DFT results

Formula	Case	Functional	Remark	s-like net spin within the atom's PAW radius [electrons]
amorphous InGaZnO4 of low density (4.75 g/cm³)	H atom (neighbours Zn at 1.75 Å (which has 3 O), Zn at 1.76 Å (3 O), In at 2.33 Å (6 O); nearest O at 2.69 and 2.70 Å) at an O vacancy holding one H (charge 0; as H on metal; the missing O was bonded to 1 In and 3 Zn; nearest metals Zn at 1.8 Å, Zn at 1.9 Å, In at 2.1 Å, Zn at 2.3 Å and Zn at 3.4 Å)	LAK on r²SCAN geometries	a learned potential made the glass; this form is never the stable one in HSE06	0.003